Relaxed structures from a DFT study of Mn substituting for Ni at the Σ5 (210)[001] symmetric tilt grain boundary in fluorite NiSi2

They can include metastable forms and reference structures, such as a clean host or a free molecule. Learned potentials proposed many of the starting structures, and made any amorphous part.

A periodic cell (MnNi83Si168), relaxed in r2SCAN with the first 42 atoms held:
252
Lattice="10.7722 0 0 5.3861 12.0437 0 0 0 25.7388" pbc="T T T"
Si 12.147 4.046 0.102
Si 4.014 4.057 0.12
Ni 2.696 5.966 0.09
Si 9.455 10.068 0.102
Si 12.093 10.079 0.12
Ni 10.775 11.988 0.09
Si 9.263 4.115 0.163
Si 6.57 10.136 0.163
Si 6.797 3.93 0.279
Si 14.876 9.952 0.279
Ni 10.621 0.058 0.409
Ni 7.928 6.08 0.409
Si 1.195 1.73 1.262
Si 4.316 1.717 1.298
Si 9.155 1.817 1.287
Si 12.395 7.739 1.298
Si 6.462 7.84 1.287
Si 9.274 7.751 1.262
Ni 6.696 1.787 1.36
Ni 4.003 7.809 1.36
Ni 10.716 3.628 1.915
Ni 8.023 9.65 1.915
Ni 5.268 3.761 1.99
Ni 13.347 9.783 1.99
Si 3.988 5.501 23.761
Si 6.817 5.533 23.784
Si 9.336 5.643 23.813
Si 12.13 5.596 23.805
Si 12.068 11.523 23.761
Si 9.437 11.618 23.805
Si 14.896 11.555 23.784
Si 6.643 11.665 23.813
Ni 5.478 3.757 24.126
Ni 10.667 3.772 24.136
Ni 7.974 9.794 24.136
Ni 13.557 9.779 24.126
Si 9.615 1.795 24.716
Si 6.922 7.817 24.716
Si 6.573 1.77 24.83
Si 3.88 7.792 24.83
Si 2.765 2.062 25.245
Si 10.844 8.084 25.245
Si 12.138 5.444 2.306
Si 3.984 5.641 2.29
Si 9.446 11.467 2.307
Si 12.062 11.663 2.291
Si 6.72 5.474 2.424
Si 9.372 5.472 2.359
Si 6.678 11.494 2.36
Si 14.8 11.494 2.425
Ni 2.699 1.209 3.014
Ni 10.779 7.232 3.015
Ni 8.151 1.217 3.223
Ni 5.458 7.241 3.22
Si 6.714 2.993 3.597
Si 12.112 3.008 3.647
Si 9.419 9.031 3.648
Si 14.794 9.016 3.598
Si 4.008 3.028 3.692
Si 9.452 3.016 3.736
Si 6.76 9.039 3.738
Si 12.087 9.052 3.693
Ni 2.656 4.867 4.143
Ni 10.734 10.89 4.145
Ni 8.102 4.84 4.199
Ni 5.409 10.86 4.202
Si 1.385 0.585 4.838
Si 4.022 0.608 4.833
Si 9.463 6.609 4.836
Si 12.104 6.631 4.831
Si 6.729 0.578 4.879
Si 9.462 0.576 4.906
Si 4.033 6.604 4.872
Si 6.771 6.602 4.9
Ni 5.377 2.382 5.485
Ni 10.835 2.378 5.502
Ni 8.142 8.402 5.505
Ni 13.455 8.406 5.485
Si 4.027 4.217 5.985
Si 6.741 4.186 5.996
Si 9.454 4.2 6.007
Si 12.148 4.221 6
Si 6.759 10.221 6.014
Si 9.457 10.245 6.003
Si 12.105 10.239 5.988
Si 14.823 10.205 6.003
Ni 10.795 5.992 6.639
Ni 8.101 12.013 6.642
Ni 5.386 5.967 6.661
Ni 13.467 11.983 6.676
Si 6.737 1.749 7.279
Si 9.445 1.729 7.251
Si 1.378 1.753 7.271
Si 4.064 1.765 7.295
Si 4.043 7.774 7.276
Si 6.752 7.752 7.253
Si 9.459 7.777 7.273
Si 12.141 7.79 7.291
Ni 2.711 3.598 7.77
Ni 8.107 3.566 7.752
Ni 5.415 9.587 7.766
Ni 10.791 9.622 7.774
Si 9.45 5.356 8.425
Si 12.133 5.377 8.437
Si 6.761 11.378 8.432
Si 9.437 11.398 8.443
Si 4.077 5.349 8.489
Si 6.737 5.324 8.454
Si 14.814 11.339 8.475
Si 12.161 11.363 8.508
Ni 10.784 1.093 9.038
Ni 8.093 7.113 9.037
Ni 5.412 1.113 9.085
Ni 13.486 7.141 9.077
Si 9.457 2.921 9.535
Si 6.78 2.932 9.643
Si 1.343 2.961 9.555
Si 4.049 2.967 9.639
Si 6.764 8.933 9.552
Si 9.421 8.982 9.56
Si 12.123 8.989 9.642
Si 4.092 8.946 9.656
Ni 5.43 4.712 10.237
Ni 10.784 4.751 10.226
Ni 8.093 10.769 10.238
Ni 13.511 10.723 10.273
Si 6.734 0.423 10.947
Si 1.275 0.482 10.915
Si 4.097 0.52 10.899
Si 4.036 6.441 10.933
Si 9.358 6.509 10.917
Si 12.17 6.539 10.889
Si 9.525 0.365 10.96
Si 6.835 6.378 10.966
Ni 2.612 2.258 11.249
Ni 8.197 2.24 11.26
Ni 5.504 8.25 11.288
Ni 10.689 8.292 11.261
Si 9.277 4.199 11.844
Si 6.565 10.227 11.848
Si 12.267 4.233 11.95
Si 9.588 10.275 11.963
Si 5.299 3.987 12.354
Si 13.397 9.958 12.38
Ni 13.449 6.04 12.917
Ni 5.386 0.07 12.964
Si 9.591 1.914 13.029
Si 4.065 1.992 12.999
Si 6.704 2.009 12.968
Si 4.012 7.955 13.002
Si 12.149 7.966 12.997
Si 1.288 2.083 13.135
Si 6.899 7.892 13.068
Si 9.355 8.107 13.144
Ni 8.235 5.931 13.153
Ni 5.529 11.996 13.178
Si 14.968 10.336 14.116
Si 9.622 4.218 14.18
Ni 12.161 4.23 14.225
Si 3.8 4.301 14.226
Si 6.835 4.317 14.158
Si 6.983 10.243 14.155
Ni 9.466 10.262 14.228
Si 11.837 10.328 14.164
Ni 8.153 2.383 14.771
Ni 5.447 8.473 14.781
Ni 2.779 2.232 14.852
Ni 10.88 8.268 14.855
Si 12.202 6.396 15.146
Si 4.096 0.395 15.162
Si 9.477 0.546 15.216
Si 6.713 0.6 15.174
Si 1.339 0.532 15.275
Si 4.072 6.608 15.258
Si 6.738 6.579 15.28
Si 9.399 6.568 15.275
Mn 5.384 4.821 15.913
Ni 13.451 10.837 15.874
Ni 10.693 4.816 16.075
Ni 8.007 10.825 16.082
Si 1.369 3.039 16.46
Si 6.727 3.046 16.514
Si 14.809 9.034 16.512
Si 9.456 9.062 16.473
Si 4.076 3.021 16.55
Si 9.386 3.011 16.605
Si 6.71 9.021 16.607
Si 12.125 9.033 16.562
Ni 5.417 1.133 17.013
Ni 13.462 7.213 17.03
Ni 10.744 1.179 17.054
Ni 8.086 7.231 17.08
Si 4.058 5.409 17.688
Si 6.689 5.422 17.7
Si 12.128 5.445 17.737
Si 12.134 11.435 17.7
Si 9.426 11.462 17.744
Si 14.768 11.456 17.698
Si 9.377 5.444 17.77
Si 6.698 11.467 17.766
Ni 2.66 3.629 18.371
Ni 8.06 3.625 18.399
Ni 5.324 9.664 18.367
Ni 10.78 9.674 18.371
Si 4.049 1.816 18.829
Si 6.703 1.809 18.846
Si 1.318 1.831 18.866
Si 9.416 1.811 18.883
Si 4.009 7.808 18.862
Si 6.704 7.826 18.87
Si 12.119 7.833 18.862
Si 9.428 7.862 18.871
Ni 8.061 0.033 19.507
Ni 2.687 0.063 19.537
Ni 5.362 6.061 19.536
Ni 10.773 6.073 19.542
Si 4.014 4.256 20.135
Si 6.702 4.269 20.117
Si 9.425 4.281 20.131
Si 6.715 10.308 20.112
Si 9.417 10.297 20.145
Si 14.781 10.284 20.134
Si 12.104 4.261 20.155
Si 12.103 10.278 20.159
Ni 5.368 2.421 20.63
Ni 10.746 2.435 20.65
Ni 13.452 8.442 20.642
Ni 8.049 8.475 20.624
Si 6.724 0.648 21.3
Si 1.351 0.693 21.338
Si 9.396 0.656 21.3
Si 4.034 6.668 21.319
Si 6.703 6.686 21.308
Si 9.422 6.72 21.329
Si 4.004 0.679 21.358
Si 12.088 6.695 21.362
Ni 2.678 4.901 21.947
Ni 8.068 4.925 21.899
Ni 5.378 10.941 21.9
Ni 10.755 10.927 21.947
Si 6.736 3.057 22.415
Si 9.389 3.096 22.415
Si 6.702 9.115 22.411
Si 14.822 9.073 22.427
Si 4.044 3.051 22.499
Si 12.082 3.084 22.511
Si 9.385 9.11 22.505
Si 12.119 9.074 22.508
Ni 2.659 1.308 23.137
Ni 8.064 1.267 23.112
Ni 5.376 7.292 23.125
Ni 10.733 7.331 23.131

A periodic cell (MnNi83Si168, net moment 1.5 μB), relaxed in r2SCAN with the first 42 atoms held:
252
Lattice="10.7722 0 0 5.3861 12.0437 0 0 0 25.7388" pbc="T T T"
Si 12.147 4.046 0.102
Si 4.014 4.057 0.12
Ni 2.696 5.966 0.09
Si 9.455 10.068 0.102
Si 12.093 10.079 0.12
Ni 10.775 11.988 0.09
Si 9.263 4.115 0.163
Si 6.57 10.136 0.163
Si 6.797 3.93 0.279
Si 14.876 9.952 0.279
Ni 10.621 0.058 0.409
Ni 7.928 6.08 0.409
Si 1.195 1.73 1.262
Si 4.316 1.717 1.298
Si 9.155 1.817 1.287
Si 12.395 7.739 1.298
Si 6.462 7.84 1.287
Si 9.274 7.751 1.262
Ni 6.696 1.787 1.36
Ni 4.003 7.809 1.36
Ni 10.716 3.628 1.915
Ni 8.023 9.65 1.915
Ni 5.268 3.761 1.99
Ni 13.347 9.783 1.99
Si 3.988 5.501 23.761
Si 6.817 5.533 23.784
Si 9.336 5.643 23.813
Si 12.13 5.596 23.805
Si 12.068 11.523 23.761
Si 9.437 11.618 23.805
Si 14.896 11.555 23.784
Si 6.643 11.665 23.813
Ni 5.478 3.757 24.126
Ni 10.667 3.772 24.136
Ni 7.974 9.794 24.136
Ni 13.557 9.779 24.126
Si 9.615 1.795 24.716
Si 6.922 7.817 24.716
Si 6.573 1.77 24.83
Si 3.88 7.792 24.83
Si 2.765 2.062 25.245
Si 10.844 8.084 25.245
Si 12.138 5.444 2.306
Si 3.983 5.641 2.289
Si 9.445 11.467 2.305
Si 12.062 11.663 2.29
Si 6.72 5.474 2.423
Si 9.371 5.473 2.358
Si 6.678 11.495 2.358
Si 14.798 11.496 2.424
Ni 2.699 1.21 3.013
Ni 10.778 7.231 3.015
Ni 8.15 1.219 3.222
Ni 5.457 7.24 3.221
Si 6.713 2.995 3.598
Si 12.112 3.01 3.646
Si 9.419 9.032 3.645
Si 14.793 9.017 3.597
Si 4.008 3.03 3.692
Si 9.451 3.018 3.736
Si 6.757 9.04 3.734
Si 12.086 9.052 3.691
Ni 2.656 4.868 4.142
Ni 10.733 10.891 4.144
Ni 8.101 4.842 4.2
Ni 5.408 10.863 4.197
Si 1.383 0.588 4.834
Si 4.022 0.61 4.83
Si 9.462 6.611 4.837
Si 12.105 6.631 4.832
Si 6.726 0.583 4.876
Si 9.463 0.58 4.902
Si 4.031 6.604 4.876
Si 6.768 6.602 4.902
Ni 5.373 2.386 5.485
Ni 10.835 2.381 5.5
Ni 8.139 8.405 5.501
Ni 13.454 8.409 5.482
Si 4.022 4.22 5.988
Si 6.738 4.189 5.996
Si 9.456 4.204 6.007
Si 12.149 4.225 6.001
Si 6.758 10.227 6.006
Si 9.453 10.249 5.999
Si 12.105 10.242 5.985
Si 14.82 10.209 5.995
Ni 10.799 5.994 6.641
Ni 8.098 12.019 6.64
Ni 5.381 5.968 6.671
Ni 13.467 11.99 6.67
Si 9.445 1.736 7.249
Si 6.746 7.757 7.245
Si 1.376 1.762 7.273
Si 4.059 1.775 7.292
Si 6.737 1.755 7.273
Si 4.039 7.779 7.277
Si 9.463 7.78 7.263
Si 12.14 7.794 7.291
Ni 8.108 3.57 7.75
Ni 2.705 3.607 7.778
Ni 5.412 9.595 7.756
Ni 10.788 9.627 7.77
Si 9.457 5.358 8.425
Si 6.755 11.39 8.426
Si 9.438 11.408 8.435
Si 6.738 5.324 8.455
Si 4.071 5.355 8.509
Si 12.127 5.385 8.455
Si 14.812 11.347 8.465
Si 12.155 11.37 8.495
Ni 10.779 1.104 9.038
Ni 8.098 7.118 9.02
Ni 5.41 1.124 9.076
Ni 13.481 7.148 9.075
Si 9.451 2.929 9.543
Si 6.779 8.955 9.526
Si 9.415 8.994 9.548
Si 6.783 2.937 9.632
Si 1.34 2.971 9.567
Si 4.045 2.972 9.639
Si 4.083 8.957 9.65
Si 12.118 8.987 9.645
Ni 10.775 4.751 10.243
Ni 8.092 10.791 10.231
Ni 5.439 4.714 10.251
Ni 13.501 10.738 10.259
Si 6.726 0.43 10.932
Si 9.511 0.379 10.944
Si 1.257 0.489 10.922
Si 4.103 0.519 10.89
Si 6.827 6.407 10.924
Si 4.031 6.457 10.945
Si 9.354 6.515 10.906
Si 12.182 6.542 10.922
Ni 2.613 2.245 11.254
Ni 8.184 2.249 11.273
Ni 5.526 8.283 11.252
Ni 10.67 8.3 11.256
Si 6.569 10.246 11.844
Si 9.232 4.234 11.855
Si 12.314 4.253 11.957
Si 9.565 10.275 11.96
Si 5.277 3.979 12.362
Si 13.375 9.997 12.368
Si 4.04 8.024 12.948
Ni 5.38 0.056 12.96
Si 9.585 1.908 13.037
Si 4.074 1.974 12.992
Si 6.699 1.974 12.971
Mn 2.724 6.06 13.007
Si 6.889 7.926 13.038
Si 12.141 7.981 12.993
Si 1.278 2.081 13.139
Si 9.37 8.105 13.148
Ni 8.22 5.97 13.288
Ni 5.531 11.979 13.254
Si 6.858 4.294 14.117
Si 14.954 10.312 14.124
Si 9.681 4.201 14.168
Ni 12.128 4.204 14.236
Si 3.771 4.268 14.206
Si 7 10.225 14.162
Ni 9.453 10.258 14.225
Si 11.838 10.317 14.171
Ni 8.128 2.395 14.784
Ni 5.457 8.439 14.791
Ni 2.8 2.239 14.861
Ni 10.869 8.29 14.867
Si 12.189 6.412 15.128
Si 4.009 6.608 15.136
Si 4.096 0.375 15.16
Si 9.475 0.546 15.228
Si 6.713 0.573 15.174
Si 6.768 6.571 15.232
Si 1.348 0.534 15.288
Si 9.437 6.57 15.299
Ni 5.379 4.803 15.891
Ni 13.458 10.829 15.881
Ni 10.695 4.809 16.096
Ni 8.01 10.826 16.095
Si 1.355 3.027 16.463
Si 6.741 3.012 16.521
Si 4.045 9.023 16.509
Si 9.433 9.045 16.476
Si 4.065 2.987 16.561
Si 9.394 3.006 16.607
Si 6.711 9.027 16.613
Si 12.153 9.001 16.555
Ni 5.424 1.155 17.01
Ni 13.505 7.173 17.021
Ni 10.746 1.18 17.063
Ni 8.047 7.194 17.073
Si 4.052 5.414 17.692
Si 6.695 5.425 17.709
Si 12.13 5.441 17.735
Si 12.134 11.432 17.698
Si 9.435 11.462 17.745
Si 14.773 11.452 17.704
Si 9.386 5.442 17.776
Si 6.694 11.464 17.773
Ni 2.704 3.634 18.351
Ni 8.021 3.635 18.378
Ni 5.322 9.662 18.371
Ni 10.783 9.657 18.353
Si 1.336 1.833 18.861
Si 4.055 1.801 18.856
Si 6.702 1.796 18.869
Si 9.401 1.815 18.878
Si 4.011 7.817 18.87
Si 6.7 7.839 18.879
Si 12.137 7.824 18.854
Si 9.418 7.854 18.863
Ni 8.056 0.027 19.509
Ni 2.694 0.055 19.54
Ni 5.364 6.047 19.51
Ni 10.776 6.078 19.539
Si 6.701 4.263 20.139
Si 9.413 4.287 20.119
Si 12.119 4.268 20.143
Si 6.717 10.309 20.117
Si 9.425 10.29 20.145
Si 14.78 10.286 20.138
Si 4.018 4.25 20.159
Si 12.098 10.271 20.159
Ni 5.37 2.418 20.643
Ni 10.747 2.45 20.625
Ni 13.45 8.441 20.644
Ni 8.053 8.473 20.623
Si 6.725 0.642 21.308
Si 1.349 0.699 21.335
Si 9.4 0.66 21.296
Si 4.031 6.663 21.308
Si 6.709 6.681 21.297
Si 9.427 6.721 21.333
Si 4.004 0.674 21.369
Si 12.085 6.696 21.366
Ni 2.676 4.901 21.95
Ni 8.072 4.924 21.901
Ni 5.379 10.947 21.9
Ni 10.755 10.924 21.949
Si 6.742 3.055 22.425
Si 9.397 3.096 22.409
Si 6.703 9.12 22.41
Si 14.822 9.078 22.426
Si 4.04 3.05 22.509
Si 12.077 3.086 22.507
Si 9.385 9.108 22.508
Si 12.12 9.072 22.509
Ni 2.654 1.31 23.136
Ni 8.07 1.268 23.11
Ni 5.377 7.29 23.109
Ni 10.732 7.331 23.135

A periodic cell (MnNi83Si168), relaxed in r2SCAN with the first 42 atoms held:
252
Lattice="10.7722 0 0 5.3861 12.0437 0 0 0 25.7388" pbc="T T T"
Si 12.147 4.046 0.102
Si 4.014 4.057 0.12
Ni 2.696 5.966 0.09
Si 9.455 10.068 0.102
Si 12.093 10.079 0.12
Ni 10.775 11.988 0.09
Si 9.263 4.115 0.163
Si 6.57 10.136 0.163
Si 6.797 3.93 0.279
Si 14.876 9.952 0.279
Ni 10.621 0.058 0.409
Ni 7.928 6.08 0.409
Si 1.195 1.73 1.262
Si 4.316 1.717 1.298
Si 9.155 1.817 1.287
Si 12.395 7.739 1.298
Si 6.462 7.84 1.287
Si 9.274 7.751 1.262
Ni 6.696 1.787 1.36
Ni 4.003 7.809 1.36
Ni 10.716 3.628 1.915
Ni 8.023 9.65 1.915
Ni 5.268 3.761 1.99
Ni 13.347 9.783 1.99
Si 3.988 5.501 23.761
Si 6.817 5.533 23.784
Si 9.336 5.643 23.813
Si 12.13 5.596 23.805
Si 12.068 11.523 23.761
Si 9.437 11.618 23.805
Si 14.896 11.555 23.784
Si 6.643 11.665 23.813
Ni 5.478 3.757 24.126
Ni 10.667 3.772 24.136
Ni 7.974 9.794 24.136
Ni 13.557 9.779 24.126
Si 9.615 1.795 24.716
Si 6.922 7.817 24.716
Si 6.573 1.77 24.83
Si 3.88 7.792 24.83
Si 2.765 2.062 25.245
Si 10.844 8.084 25.245
Si 12.137 5.444 2.303
Si 3.983 5.64 2.291
Si 9.447 11.466 2.305
Si 12.06 11.662 2.29
Si 6.72 5.473 2.425
Si 9.372 5.471 2.359
Si 6.679 11.494 2.361
Si 14.797 11.496 2.425
Ni 2.705 1.207 3.014
Ni 10.778 7.231 3.018
Ni 8.141 1.215 3.221
Ni 5.456 7.244 3.203
Si 1.344 3.006 3.64
Si 6.709 2.995 3.606
Si 9.419 9.034 3.646
Si 14.793 9.014 3.597
Si 4.011 3.03 3.701
Si 9.445 3.015 3.728
Si 6.756 9.037 3.732
Si 12.085 9.055 3.692
Ni 2.653 4.867 4.141
Ni 10.734 10.893 4.146
Ni 8.101 4.839 4.2
Ni 5.407 10.858 4.199
Si 1.386 0.581 4.832
Si 4.025 0.615 4.84
Si 9.458 6.609 4.838
Si 12.105 6.632 4.834
Si 6.723 0.588 4.887
Si 9.456 0.573 4.899
Si 4.026 6.611 4.853
Si 6.772 6.608 4.88
Ni 5.374 2.388 5.497
Ni 10.831 2.365 5.474
Ni 8.137 8.406 5.497
Ni 13.453 8.409 5.485
Si 4.02 4.224 6.004
Si 6.741 4.194 6.015
Si 9.465 4.195 5.995
Si 12.13 4.217 5.982
Si 6.757 10.222 6.011
Si 12.109 10.248 5.985
Si 14.818 10.209 6
Si 9.448 10.25 5.998
Ni 5.381 5.985 6.612
Ni 10.793 5.991 6.636
Ni 8.096 12.02 6.641
Ni 13.467 11.995 6.675
Si 9.454 1.733 7.24
Si 6.741 7.744 7.245
Si 1.36 1.75 7.26
Si 4.056 1.781 7.316
Si 6.735 1.767 7.302
Si 4.042 7.762 7.282
Si 9.47 7.79 7.255
Si 12.126 7.8 7.285
Ni 2.664 3.592 7.749
Ni 8.142 3.564 7.738
Ni 5.41 9.594 7.757
Ni 10.787 9.637 7.755
Si 6.721 5.326 8.444
Si 9.44 5.368 8.428
Si 12.132 5.385 8.441
Si 6.76 11.381 8.43
Si 9.428 11.397 8.439
Si 4.071 5.351 8.478
Si 14.806 11.342 8.469
Si 12.157 11.363 8.5
Ni 10.78 1.096 9.033
Ni 8.116 7.155 9.008
Ni 5.405 1.089 9.085
Ni 13.452 7.17 9.071
Si 9.448 2.93 9.541
Si 6.758 8.939 9.543
Si 9.431 8.999 9.549
Si 1.341 2.973 9.556
Si 4.081 8.945 9.643
Si 12.1 9.004 9.635
Si 4.037 2.992 9.653
Si 6.757 2.966 9.656
Mn 5.407 4.738 10.187
Ni 10.777 4.766 10.241
Ni 8.089 10.774 10.244
Ni 13.505 10.729 10.27
Si 6.729 0.44 10.93
Si 9.514 0.372 10.934
Si 1.249 0.471 10.921
Si 4.083 0.532 10.888
Si 4.033 6.408 10.922
Si 6.786 6.384 10.88
Si 9.308 6.506 10.918
Si 12.188 6.533 10.902
Ni 2.567 2.24 11.271
Ni 8.215 2.232 11.279
Ni 5.494 8.281 11.278
Ni 10.676 8.27 11.259
Si 9.239 4.228 11.856
Si 6.544 10.248 11.855
Si 12.243 4.24 11.973
Si 9.576 10.268 11.961
Si 5.311 3.984 12.3
Si 13.396 9.958 12.371
Ni 5.389 0.041 12.961
Si 4.074 1.964 12.985
Si 6.702 1.977 12.965
Ni 13.43 6.069 13.034
Si 6.905 7.881 13.021
Si 4 7.958 12.957
Si 12.133 7.978 12.994
Si 9.591 1.886 13.051
Si 1.28 2.064 13.164
Si 9.362 8.099 13.152
Ni 5.537 11.968 13.324
Ni 8.263 5.944 13.357
Si 3.787 4.279 14.149
Si 6.857 4.275 14.117
Si 14.959 10.288 14.133
Si 9.709 4.176 14.171
Ni 12.149 4.202 14.241
Si 7.002 10.195 14.163
Ni 9.459 10.242 14.229
Si 11.842 10.309 14.166
Ni 8.13 2.381 14.792
Ni 5.443 8.391 14.775
Ni 2.821 2.246 14.863
Ni 10.884 8.273 14.866
Si 4.099 0.366 15.151
Si 9.478 0.532 15.237
Si 6.714 0.565 15.168
Si 12.169 6.391 15.172
Si 4.012 6.581 15.175
Si 6.793 6.552 15.233
Si 1.366 0.534 15.308
Si 9.449 6.555 15.318
Ni 5.376 4.801 15.888
Ni 13.456 10.819 15.885
Ni 10.71 4.788 16.107
Ni 8.012 10.809 16.094
Si 1.373 3.01 16.469
Si 6.739 3.005 16.515
Si 4.048 9.017 16.51
Si 9.442 9.034 16.474
Si 4.073 2.984 16.564
Si 9.398 2.992 16.608
Si 6.706 9.008 16.6
Si 12.151 9.002 16.564
Ni 5.425 1.142 17.009
Ni 13.503 7.166 17.02
Ni 10.752 1.172 17.074
Ni 8.057 7.192 17.081
Si 4.057 5.404 17.703
Si 6.695 5.424 17.706
Si 12.136 11.425 17.7
Si 14.776 11.446 17.703
Si 9.434 11.453 17.745
Si 9.391 5.432 17.778
Si 12.132 5.429 17.753
Si 6.699 11.455 17.773
Ni 2.709 3.627 18.359
Ni 8.017 3.632 18.373
Ni 10.785 9.65 18.358
Ni 5.326 9.652 18.365
Si 1.339 1.828 18.868
Si 4.059 1.794 18.854
Si 6.704 1.79 18.867
Si 9.402 1.813 18.879
Si 4.012 7.812 18.871
Si 6.707 7.835 18.882
Si 12.136 7.818 18.858
Si 9.418 7.85 18.871
Ni 8.06 0.022 19.509
Ni 2.696 0.05 19.542
Ni 5.366 6.044 19.512
Ni 10.776 6.072 19.544
Si 6.703 4.26 20.139
Si 9.41 4.282 20.119
Si 12.12 4.263 20.147
Si 6.717 10.304 20.115
Si 9.427 10.285 20.147
Si 14.783 10.281 20.135
Si 4.022 4.246 20.163
Si 12.1 10.269 20.161
Ni 5.373 2.413 20.643
Ni 10.746 2.448 20.628
Ni 13.452 8.438 20.643
Ni 8.053 8.471 20.629
Si 6.729 0.639 21.309
Si 1.349 0.697 21.334
Si 9.4 0.658 21.297
Si 4.033 6.661 21.309
Si 6.708 6.68 21.298
Si 9.428 6.719 21.335
Si 4.005 0.671 21.369
Si 12.085 6.694 21.37
Ni 8.072 4.923 21.901
Ni 5.378 10.945 21.899
Ni 10.757 10.922 21.949
Ni 2.677 4.9 21.95
Si 6.743 3.054 22.426
Si 9.397 3.096 22.411
Si 6.703 9.119 22.411
Si 14.822 9.077 22.426
Si 4.042 3.048 22.51
Si 12.077 3.084 22.508
Si 9.385 9.107 22.509
Si 12.121 9.071 22.51
Ni 2.653 1.309 23.136
Ni 8.071 1.267 23.111
Ni 5.377 7.289 23.11
Ni 10.733 7.331 23.136
